Compound; Space group; Case; Functional; Remark; Result
alpha-aluminum(III) oxide; -; C–N complex (C_Al–N_O), charge -1, spin 1/2, about C1 symmetry, nucleus: Al with 6 O at 1.75 to 2.12 Å, 3.15 Å from the atom with the most spin; DD-PBE0 on HSE06 geometries; this charge is never the stable one; "²⁷Al quadrupolar coupling constant -8.27 MHz; ∫(ρ↑ − ρ↓) dV over the atom's Voronoi cell 0.007 electrons"
Si0.5Ge0.5(100)-(2×1), with one F on each dimer atom; -; "etch step (*Ge)(*Si)SiF2 + F(g) → (*Ge)SiF3 + *Si• (F• breaking the Si-Si back bond; once the site has reacted with 1 F2), at a site where one Si atom starts bonded to F at 1.59, F at 1.59, Si at 2.34, Ge at 2.38 Å, 1.22 nm² cell"; HSE06-D3(BJ)//r²SCAN+rVV10 with a ωB97M-V cluster correction; "not checked against measurements; one random arrangement of the alloy; the path was followed in a higher electronic state"; energy change from the separated reactants to the product -3.92 eV
IGZO; R3m; W on the In site (W_In), ordered structure, charge state +3, phonon-carrier scattering neglected, defect concentration 1×10²⁰ cm⁻³, directionally averaged; PBEsol (partly with r²SCAN force constants) + T-matrix and Boltzmann transport; "the same calculation in r2SCAN missed its lab check on dopants that give free carriers; the defect's scattering is probably a little low; the change in the bonds probably reaches beyond the atoms calculated; the real, disordered material conducts heat much less well"; LTC at 300 K with the defect modelled solely by changes in interatomic force constants 15.4 W m-1 K-1
gaseous AsCl2I; -; -; PBE0-D3(BJ); -; "d_As-Cl (central atom-ligand bond) 2.172 angstrom; d_As-I (central atom-ligand bond) 2.548 angstrom; intrinsic atomic orbital (IAO) charge of the central As atom 0.65 e; QTAIM charge on the central As 1.13 e"